Calculated properties

With HSE06, we obtain for a neutral lanthanum interstitial in orthorhombic La$_4$PdAg$_3$ (space group Pmm2) (32-atom cell, μ$_i$ = μ$_i$(pure element)) (remark: doubtful: it includes the strain energy of another functional's geometry) a defect formation enthalpy ΔH$_f$ of 1.77 eV. With PBEsol, we obtain for the (10-10) surface of Y6GaSb2 (space group P-62m) (14.1 Å film) a calculated bandgap energy of 0.00 eV. Calculations on orthorhombic RhIn$_5$ (space group Pmma) with r2SCAN yield a cell parameter a of 8.905 Å, a b of 4.162 Å and a cell length c of 7.343 Å. Calculations on the (10$\bar{1}$1) surface of rhombohedral GaGeSb (space group R$\bar{3}$m) (14.5 Å thick film) with HSE06 yield a DOS within ~0.2 eV of E$_F$ of 0.223 states/eV per atom. With HSE06, we obtain for a neutral Ir-on-Sn antisite in BaIr2GaSn (space group P4/nmm) (30-atom cell, from the pure elements) (remark: doubtful: it includes the strain energy of another functional's geometry) a defect formation enthalpy ΔH$_f$ of 1.94 eV. With MACE-MPA-0 (machine-learned potential), we obtain for cubic TiTaNbRh (space group F$\bar{4}$3m) a compression modulus of 244 GPa. Calculations on a neutral gallium vacancy defect (site 1 of 3) in monoclinic ordered Sc$_{0.25}$In$_{0.375}$Ga$_{0.375}$N (space group Cm) (32 atoms per supercell) with r2SCAN+rVV10 (remark: doubtful: the cell, or its vacuum, may be too small for this result) yield a total spin magnetic moment of the cell of 1 μB and a maximum local spin moment of 0.275 μB. With LDA, we obtain for cubic Ba$_2$MgMoO$_6$ (space group Fm$\bar{3}$m) a formation enthalpy of -3.17 eV atom⁻¹. Calculations on the (10$\bar{1}$0) surface of rhombohedral thorium nitride fluoride (space group R$\bar{3}$m) (3.4 Å thick film) with PBEsol yield an ionization potential (IP) of 4.70 eV. Calculations on a neutral silicon vacancy defect (site 1 of 2) in trigonal ordered Mg$_{0.5}$Zn$_{1.5}$RhSi (space group P3m1) (32-atom cell, μ$_i$ = μ$_i$(pure element)) with TM (remark: doubtful: it includes the strain energy of another functional's geometry) yield a defect formation enthalpy ΔH$_f$ of 2.55 eV. Calculations on a neutral iron vacancy defect in monoclinic MnFe$_2$Co$_3$Ni$_6$ (space group P2/m) (24 atoms per supercell) with r2SCAN yield a DOS within ~0.4 eV of E$_F$ of 0.756 states/eV per atom, a near-E$_F$ spin polarization of -62.49 %, a total spin magnetic moment of the cell of 34.4 μB and a maximum local spin moment of 3.490 μB. With PBEsol, we obtain for Au substituting for Cu in TiCuAl (space group I4mm) (1 in 9) a substitution energy of -0.44 eV. Calculations on selenium incorporated on the iodine sublattice (5-fold site) in tetragonal Cs$_3$LaI$_6$ (space group P4$_2$/m) (1 out of 24) with HISS (remark: doubtful) yield a calculated maximum gap around the Fermi energy of 2.370 eV. Calculations on tetragonal CsRbTe (space group P4/nmm) with r2SCAN yield a compression modulus of 12 GPa. With r2SCAN, we obtain for the (110) surface of Mg2SSe (space group I-42d) (6.1 Å film) a surface energy σ of 0.63 J/m2. With HSE06, we obtain for the (10$\bar{1}$0) surface of hexagonal Ti$_6$PtGe$_2$ (space group P$\bar{6}$2m) (18.6 Å thick film) a DOS within ~0.2 eV of E$_F$ of 0.756 states/eV per atom.